{"compound": "bcc W(110) with one adsorbed Ta atom per cell", "system": "114 Å² surface cell", "method": "r2SCAN", "remark": "not checked against measurements", "share of surface-reflected electrons that conserve k∥": 0.64, "R_inter (fraction of electrons reflected into another band)": 0.22}
{"compound": "fcc-Cu(110) + 1 F adatom/cell", "system": "simulation cell covering 108 Å² of surface", "method": "r2SCAN", "remark": "not checked against measurements", "share of surface-reflected electrons that conserve k∥": 0.86, "R_inter (fraction of electrons reflected into another band)": 0.00}
{"compound": "fcc-Ir(110) + 1 Cl adatom/cell", "system": "simulation cell covering 125 Å² of surface", "method": "r2SCAN", "remark": "not checked against measurements", "share of surface-reflected electrons that conserve k∥": 0.83, "R_inter (fraction of electrons reflected into another band)": 0.29}
{"compound": "C/NiAl(110), CsCl-type substrate, one adsorbed C atom per cell", "system": "simulation cell covering 93 Å² of surface", "method": "r2SCAN", "remark": "not checked against measurements", "share of surface-reflected electrons that conserve k∥": 0.57, "R_inter (fraction of electrons reflected into another band)": 0.03}
{"compound": "face-centered cubic Cu(100) coated with a thin melt-quenched Cu2O film", "system": "38 atoms/nm² layer, averaged over 2 samples, 102 Å² surface cell", "method": "r2SCAN", "remark": "not checked against measurements; a learned potential made the layer", "share of surface-reflected electrons that conserve k∥": 0.15, "R_inter (fraction of electrons reflected into another band)": 0.00}
{"compound": "Al-terminated θ-CuAl2(110) roughened by 0.5 monolayer of its own atoms on random lattice sites", "system": "mean of 2 samples, cut with its top layer 1.35 Å above the next (Al) layer, termination variant 1, 163 Å² surface cell", "method": "r2SCAN", "remark": "not checked against measurements", "share of surface-reflected electrons that conserve k∥": 0.28, "R_inter (fraction of electrons reflected into another band)": 0.49}
{"compound": "fcc Al(111) with 8.1 H atoms per nm², deposited at random and annealed", "system": "mean of 2 samples, 111 Å² surface cell", "method": "r2SCAN", "remark": "not checked against measurements", "share of surface-reflected electrons that conserve k∥": 0.36, "R_inter (fraction of electrons reflected into another band)": 0.10}
{"compound": "CsCl-type RhAl(110) surface with an annealed, randomly deposited O coverage of 8.0 nm⁻²", "system": "averaged over 2 configurations, surface cell area 100 Å²", "method": "r2SCAN", "remark": "not checked against measurements; a wider cell would probably scatter more", "share of surface-reflected electrons that conserve k∥": 0.62, "R_inter (fraction of electrons reflected into another band)": 0.24}
{"compound": "fluorite AuAl2(110) with one adsorbed N atom per cell", "system": "153 Å² surface cell", "method": "r2SCAN", "remark": "not checked against measurements; the bare face reconstructs in this cell; includes a change of the whole surface's reconstruction", "share of surface-reflected electrons that conserve k∥": 0.47, "R_inter (fraction of electrons reflected into another band)": 0.36}
{"compound": "Al-terminated L12 Al3Sc(100) with one adsorbed H atom per cell", "system": "134 Å² surface cell", "method": "r2SCAN", "remark": "not checked against measurements", "share of surface-reflected electrons that conserve k∥": 0.89, "R_inter (fraction of electrons reflected into another band)": 0.10}
{"compound": "H/NiSi2(111), Si-terminated, CaF2-type substrate, one adsorbed H atom per cell", "system": "termination whose next layer down is (Ni) at a depth of 0.78 Å, periodic surface cell of 151 Å²", "method": "r2SCAN", "remark": "not checked against measurements", "share of surface-reflected electrons that conserve k∥": 0.98, "R_inter (fraction of electrons reflected into another band)": 0.24}
{"compound": "hcp Ru(10-10) with a thin SiOCH capping layer generated by melt-quench", "system": "overlayer of 63 atoms/nm², averaged over 2 samples, substrate cut with a first interlayer spacing of 0.78 Å, surface cell area 92 Å²", "method": "r2SCAN", "remark": "not checked against measurements; a learned potential made the layer", "share of surface-reflected electrons that conserve k∥": 0.37, "R_inter (fraction of electrons reflected into another band)": 0.58}
{"compound": "bcc Mo(211) slab with one Ru adsorbate atom per surface supercell", "system": "simulation cell covering 146 Å² of surface", "method": "r2SCAN", "remark": "not checked against measurements", "share of surface-reflected electrons that conserve k∥": 0.69, "R_inter (fraction of electrons reflected into another band)": 0.28}
{"compound": "Si-terminated MnP-type NiSi(001) roughened by a half-monolayer strip of its own atoms between two straight steps", "system": "cut with its top layer 0.59 Å above the next (Ni) layer, steps about 15.3 Å apart, 103 Å² surface cell", "method": "r2SCAN", "remark": "not checked against measurements; the bare face reconstructs in a wider cell", "share of surface-reflected electrons that conserve k∥": 0.42, "R_inter (fraction of electrons reflected into another band)": 0.20}
{"compound": "bcc W(110) under a thin melt-quenched SiOCH layer", "system": "layer of 51 atoms per nm², mean of 2 samples, 114 Å² surface cell", "method": "r2SCAN", "remark": "not checked against measurements; a learned potential made the layer", "share of surface-reflected electrons that conserve k∥": 0.36, "R_inter (fraction of electrons reflected into another band)": 0.36}
{"compound": "fcc Rh(100) with 0.5 ML of Rh adatoms on random lattice sites", "system": "averaged over 2 configurations, surface cell area 116 Å²", "method": "r2SCAN", "remark": "not checked against measurements", "share of surface-reflected electrons that conserve k∥": 0.30, "R_inter (fraction of electrons reflected into another band)": 0.47}
{"compound": "C54 TiSi2(001) with 8.3 O atoms per nm², deposited at random and annealed", "system": "mean of 2 samples, 157 Å² surface cell, with a the shortest axis and c the longest", "method": "r2SCAN", "remark": "not checked against measurements; the bare face reconstructs in this cell", "share of surface-reflected electrons that conserve k∥": 0.27, "R_inter (fraction of electrons reflected into another band)": 0.59}
{"compound": "O/OsAl(110), CsCl-type substrate, one adsorbed O atom per cell", "system": "simulation cell covering 102 Å² of surface", "method": "r2SCAN", "remark": "not checked against measurements; the bare face reconstructs in this cell", "share of surface-reflected electrons that conserve k∥": 0.69, "R_inter (fraction of electrons reflected into another band)": 0.38}
{"compound": "CsCl-type ScAl(110) roughened by a half-monolayer strip of its own atoms between two straight steps", "system": "steps about 14.3 Å apart, 96 Å² surface cell", "method": "r2SCAN", "remark": "not checked against measurements; the bare face reconstructs in a wider cell", "share of surface-reflected electrons that conserve k∥": 0.52, "R_inter (fraction of electrons reflected into another band)": 0.10}
{"compound": "face-centered cubic Ir(100) coated with a thin melt-quenched SiO2 film", "system": "38 atoms/nm² layer, averaged over 2 samples, 118 Å² surface cell", "method": "r2SCAN", "remark": "not checked against measurements; a learned potential made the layer", "share of surface-reflected electrons that conserve k∥": 0.46, "R_inter (fraction of electrons reflected into another band)": 0.40}
{"compound": "Al-terminated C2/m CuAl(001) with one adsorbed O atom per cell", "system": "cut with its top layer 0.22 Å above the next (Al) layer, termination variant 1, 146 Å² surface cell, cell with β = 125°", "method": "r2SCAN", "remark": "not checked against measurements; the bare face reconstructs in this cell; includes a change of the whole surface's reconstruction", "share of surface-reflected electrons that conserve k∥": 0.39, "R_inter (fraction of electrons reflected into another band)": 0.53}